DFT results

| Compound | Space group | Method | Remark | Enthalpy of formation [eV/atom] |
|---|---|---|---|---|
| Cd2SnGeAs4 | Ama2 | rMS-RPBEl | doubtful: it includes the strain energy of another functional's geometry | 0.0 |
| AlCuMgTe<sub>3</sub> | Cm, No. 8 | WC | doubtful: it includes the strain energy of another functional's geometry | -0.4 |
| Ta2P | I4/mcm | r2SCAN meta-GGA | - | -0.7 |
| Co<sub>3</sub>CuTaTi | R3m, No. 160 | GGA-PBEsol | - | -0.2 |
| Se<sub>8</sub>Sn<sub>4</sub>Te<sub>2</sub>Ti | P3m1, No. 156 | DFT-LDA | doubtful: it includes the strain energy of another functional's geometry | -0.4 |
| ordered In<sub>0.5</sub>Ga<sub>0.5</sub>As | P3m1, No. 156 | optB88-vdW | - | -0.3 |
| Co<sub>2</sub>Mn<sub>3</sub> | C2/m, No. 12 | GGA-PBEsol | not the ground state; doubtful | 0.0 |
| LaAu2ZnIn | P4/nmm | GGA-PBEsol | - | -0.5 |
| C<sub>12</sub>H<sub>12</sub>F<sub>12</sub> | P-1, No. 2 | rVV10 | - | -0.9 |
| Al<sub>3</sub>As<sub>5</sub>BIn | Cm, No. 8 | HSE06 hybrid DFT | - | -0.4 |
| Al<sub>2</sub>BiO<sub>8</sub>Sb | Immm, No. 71 | revTPSS | doubtful: it includes the strain energy of another functional's geometry | -1.9 |
| Al<sub>6</sub>CuRh | P-6m2, No. 187 | LAK | doubtful: it includes the strain energy of another functional's geometry | -0.3 |
| NbSi<sub>4</sub>Ti<sub>2</sub>Zr | Pmmm, No. 47 | r2SCAN meta-GGA | - | -0.5 |
| In<sub>2</sub>O<sub>7</sub>Si<sub>2</sub> | C2/m, No. 12 | GGA-PBEsol | - | -2.3 |
| Fe<sub>3</sub>Mn<sub>2</sub>Sn<sub>3</sub> | Pmmm, No. 47 | r2SCAN meta-GGA | - | 0.1 |
| CaPb<sub>2</sub>Se<sub>3</sub> | I4/mmm, No. 139 | SevenNet-l3i5 (machine-learned potential) | - | -1.0 |
| Ge<sub>4</sub>Ni<sub>4</sub>Zr<sub>3</sub> | Immm, No. 71 | r2SCAN meta-GGA | - | -0.8 |
| Fe<sub>4</sub>Mn<sub>2</sub>Ni<sub>5</sub>Pt | Pmm2, No. 25 | PET-OMat-S (machine-learned potential) | - | -0.1 |
| Co<sub>4</sub>CuNiW<sub>2</sub> | P4/nmm, No. 129 | r2SCAN meta-GGA | - | 0.1 |
| ordered ZnSnAs<sub>1.5</sub>P<sub>0.5</sub> | C2, No. 5 | AM05 | doubtful: it includes the strain energy of another functional's geometry | -0.2 |
| MgSe<sub>2</sub> | P-3m1, No. 164 | rev-vdW-DF2 | - | -0.5 |
| ZrPdAuPb | F-43m | r2SCAN meta-GGA | - | -0.4 |
| CFN | I4mm, No. 107 | r²SCAN+D4 | doubtful: it includes the strain energy of another functional's geometry | -0.1 |
| Ti3Co5 | P4/mmm | PET-OMat-S (machine-learned potential) | - | -0.3 |
| Au<sub>2</sub>PdZn<sub>2</sub> | R-3m, No. 166 | RPA@r²SCAN | - | -0.4 |
| HgPbSe<sub>4</sub>Sn<sub>2</sub> | Cmmm, No. 65 | r2SCAN meta-GGA | - | -0.4 |
| RhW<sub>5</sub> | P4/mmm, No. 123 | SevenNet-0 (machine-learned potential) | - | -0.1 |
| Au<sub>6</sub>CoMnPd | Cm, No. 8 | GGA-PBEsol | - | 0.0 |
| ScAgGa | P-6m2 | revTPSS | - | -0.5 |
| Pt<sub>3</sub>Tl<sub>7</sub> | Im-3m, No. 229 | MACE-MPA-0 (machine-learned potential) | - | -0.1 |
| C<sub>3</sub>N<sub>3</sub>Nb<sub>5</sub>W | P3m1, No. 156 | BLYP | doubtful: it includes the strain energy of another functional's geometry | -0.7 |
| GaO<sub>3</sub>Y | R3c, No. 161 | GGA-PBEsol | - | -2.8 |